DFT results

tetragonal NiFe2Ru in P4/mmm, No. 123 by SCAN → density of states within about 0.2 eV of the Fermi level 1.303 states/eV per atom, mean Fermi velocity 2.082 10⁵ m/s, spin polarisation near the Fermi level -12.17 %, largest spin moment on one atom 2.947 μB
LuCrO3 in Pnma, at 3 GPa by DFT-PBEsol (remark: not the ground state) → lowest optical phonon at the zone centre (negative if imaginary) 74.64 cm⁻¹
Ti in Fm-3m by EAM (force field) → longitudinal speed of sound in a polycrystal 5.696 km/s, transverse speed of sound in a polycrystal 2.770 km/s, elastic Debye temperature 354.0 K; vs lab value: Ti (P63/mmc): longitudinal speed of sound 6070 m/s (298 K); Ti (hcp, P63/mmc): Debye temperature 420 K (determined near 4 K); Ti (phase not stated): transverse speed of sound 3125 m/s (polycrystal, 293 K, isotropic, unbounded solid)
orthorhombic Al2BP3 in C222, No. 21 by DFT-r2SCAN (remark: doubtful: it includes the strain energy of another functional's geometry) → energy relative to the I-4m2 order -36.91 meV/atom
ThSi in P63/mmc by DFT-PBEsol → density of states within about 0.2 eV of the Fermi level 0.408 states/eV per atom, mean Fermi velocity 2.698 10⁵ m/s
tetragonal Si2CGe in I-42d, No. 122, biaxial ε_∥ = +1%, (001) plane by PBE0@PBE → calculated band gap 1.6 eV
trigonal Ga3InSe3S in P3m1, No. 156 by PBE+D3(BJ) → hole mass (harmonic mean over directions) 0.235 m_e
GeTiO4 in Cmmm by DFT-PBE → lowest optical phonon at the zone centre (negative if imaginary) 47.73 cm⁻¹
BaSrTi2O6 in P4/mmm, +1.2% uniaxial strain along [100] by DFT-r2SCAN → energy relative to the unstrained cell 1.650 meV/atom, uniaxial stress, positive in tension 3.546 GPa
cubic ZrSnCaSrO6 in F-43m, No. 216 by MS2 → calculated band gap 4.3 eV
orthorhombic TaTiGe2 in Pmm2, No. 25 by DFT-PBEsol → energy of formation -0.4 eV/atom
TiGePTe2, atomically thin sheet, both in-plane lattice constants changed by -1% by DFT-r2SCAN (remark: doubtful) → work function 4.9 eV
Pb5C4Ge in R3m by LAK → density of states within about 0.2 eV of the Fermi level 0.172 states/eV per atom
tetragonal Sn2LaKO6 in P4/mmm, No. 123, +3% uniaxial strain parallel to [001] by HSE06@PBE → calculated band gap 2.9 eV
monoclinic Ni4CuLi3O8 in C2/m, No. 12 by DFT-r2SCAN → largest spin moment on one atom 1.520 μB
tetragonal Al2Nb in I4/mmm, No. 139, keeping the MoAl2 lattice by DFT-PBEsol → mean distance to the nearest neighbour 2.678 Å, mean distance from the Nb site to its 14 nearest neighbours 2.884 Å